Calculated properties

Compound & Space group & Case & Theory & Remark & Result \\
\hline
monoclinic BiSbTe₃ & P2/m, No. 10 & Cl_Te, ordered alloy, 1e site, 2 Sb + 4 Bi neighbours at a mean 3.23 Å, pure elements as reservoirs & HSE06 & an unsure finite-size correction; not checked against measurements & formation energy for E_F in the middle of the band gap -0.78 eV; thermodynamically stable charge state at E_F = E_VBM + E_g/2 1 e; energy of formation for net charge +1 with the electron chemical potential at the VBM -1.10 eV \\
1T-HfS2 & P-3m1 & Re on Hf's site, with the pure elements as reservoirs & rev-vdW-DF2 with HSE06 band edges & not checked against measurements & formation energy for E_F in the middle of the band gap 4.78 eV; thermodynamically stable charge state at E_F = E_VBM + E_g/2 0.00 e \\